DFT results

* tetragonal Pt12Ni3Cu (P4/mmm): DFT (PBEsol) a 3.832 Å, length of lattice vector c 15.29 Å
* tetragonal Ta4AlSi(100) (I422), d_slab = 12.4 Å: HSE12s electronic density of states near the Fermi level (within about 0.2 eV) 0.548 states/eV per atom
* tetragonal CaAu4Cd2 (I4/mmm), nickel substituting for gold, 1 out of 16: PET-OMat-S (machine-learned potential) substitution energy E_sub 0.92 eV
* spinel Ni2GeO4: GAM largest local spin magnetic moment μ_spin 1.529 μB; vs observed: ordered moment = 2.2 μB (cubic, for Ni, 4.2 K)
* orthorhombic Ag2Se(010) (Pnma), d_slab = 9.6 Å: DFT (r2SCAN) surface formation energy 0.24 J/m²
* Mg3PtPd, slab model of the (001) surface, thickness ≈ 9 Å, indexed as {110} in the underlying tetragonal cell, Ag substituted for the outermost Mg: hybrid DFT (HSE06) calculated energy band gap 0.00 eV
* hexagonal La3MnGa3Ge2(10-10) (P-62m), d_slab = 18.7 Å: hybrid DFT (HSE06) (remark: not the ground state) calculated energy band gap 0.00 eV
* tetragonal HfNi2B2 (I4/mmm), zirconium substituting for hafnium, 1 out of 5: DFT (r2SCAN) a 3.412 Å, length of lattice vector c 8.708 Å, average of the 16 shortest interatomic distances from the doping site 2.674 Å, lattice volume change on a per-atom basis 0.384 %
* monoclinic Sr2Ni2Sn2N(010) (C2/m), d_slab = 10.4 Å: DFT (PBEsol) surface formation energy 1.08 J/m²
* triclinic NaAgCl6 (P-1), neutral sodium self-interstitial, supercell of 32 atoms: DD-RSH-CAM calculated gap between the highest occupied and lowest unoccupied levels 0.611 eV, total spin magnetic moment of the cell 1 μB, largest local spin magnetic moment μ_spin 0.421 μB
* Mg3Cd3Se4Te2 (P1), neutral Mg vacancy (site 1 of 3), 24-atom cell: HSE12s (remark: doubtful) total spin magnetic moment of the cell 2 μB
* orthorhombic NbMoN2 (Pmma), neutral missing nitrogen atom (next to 4 Mo and 2 Nb), 32-atom supercell, elemental reference states: r²SCAN+SOC formation enthalpy 2.42 eV
* Ga3AlN2P2 (R3m), (11-20) surface, 7.0 Å film: hybrid DFT (HSE06) valence band maximum below the vacuum level 5.80 eV
* orthorhombic TaPd2(010) (Immm), d_slab = 5.8 Å: hybrid DFT (HSE06) calculated energy band gap 0.00 eV
* tetragonal Sr2Cu(101) (I4/mmm), d_slab = 11.0 Å: HISS (remark: doubtful: it includes the strain energy of another functional's geometry) surface formation energy 0.52 J/m²
* hexagonal FePdNi6 (P-6m2): HISS (remark: doubtful: the cells may be in different spin or electronic states, so their differences needn't come from the stated change) electronic density of states near the Fermi level (within about 0.4 eV) 0.232 states/eV per atom, spin polarization around the Fermi energy -26.01 %
* hexagonal Ta3AlB8 (P6/mmm), niobium substituting for tantalum (site 1 of 2), 1 out of 12: MS0 (remark: doubtful: it includes the strain energy of another functional's geometry) substitution energy E_sub -0.37 eV
* orthorhombic Ti2Si3 (Fmmm): DFT (r2SCAN) a 6.884 Å, unit cell dimension b 7.056 Å, length of lattice vector c 12.04 Å
* tetragonal NaPoSe2(001) (I41/amd), d_slab = 11.9 Å: r²SCAN+SOC calculated energy band gap 0.00 eV
* monoclinic Zn8S3Se2Te3 (Pm), antimony substituting for selenium (site 2 of 2), 1 out of 4: AM05 (remark: doubtful) total spin magnetic moment of the cell 0.334 μB, largest local spin magnetic moment μ_spin 0.076 μB
* orthorhombic AgCu2Al (Pmmn): PBEsol+D3(BJ) (remark: doubtful: it includes the strain energy of another functional's geometry) E_form -0.10 eV atom⁻¹
* tetragonal BaSr3Au8Al4Sn4 (I4mm): DFT (r2SCAN) (remark: doubtful: the k-mesh, or the interpolation on it, may be too coarse) a 6.521 Å, length of lattice vector c 22.04 Å
* tetragonal NbVB (I4/mmm), neutral missing niobium atom, 30-atom supercell, elemental reference states: DFT (PBEsol) formation enthalpy 6.00 eV
* orthorhombic ordered Hf0.5Zr1.5N (Amm2): hybrid DFT (HSE06) (remark: doubtful: it includes the strain energy of another functional's geometry) E_form -1.33 eV atom⁻¹
* tetragonal YAu2GaAl (P4/nmm), neutral missing aluminum atom, supercell of 30 atoms: DFT (r2SCAN) electronic density of states near the Fermi level (within about 0.4 eV) 0.467 states/eV per atom
* orthorhombic ordered Si0.5Ge0.5(001) (Pmma), 16.6-Å-thick slab passivated with hydrogen: DFT (r2SCAN) conduction band minimum below the vacuum level 3.69 eV
* Rh5PtAl6 (C2/m), Ge substituting for Al (next to 6 Al, 2 Pt and 6 Rh), 1 in 18: PET-OMAD-S (machine-learned potential) substitution energy E_sub 1.56 eV
* tetragonal GaAl6As7 (I-4m2), neutral hydrogen interstitial defect, supercell of 28 atoms: TASK (remark: doubtful) calculated largest E_g near the Fermi energy 2.054 eV
* tetragonal PuRu2Si2 (I4/mmm), hafnium substituting for plutonium, 1 out of 5: DFT (r2SCAN) electronic density of states near the Fermi level (within about 0.4 eV) 0.716 states/eV per atom, spin polarization around the Fermi energy 31.87 %, total spin magnetic moment of the cell 21.49 μB, largest local spin magnetic moment μ_spin 4.891 μB
* cubic SrLaCoH6(110) (F-43m), d_slab = 7.7 Å: HISS largest local spin magnetic moment μ_spin 1.457 μB
* HgGe2S2 (R-3m): hybrid DFT (HSE06) calculated minimum vertical band gap 1.028 eV
* tetragonal PtGaAl4(110) (I41/amd), d_slab = 6.3 Å: hybrid DFT (HSE06) E_vac − E_F 4.64 eV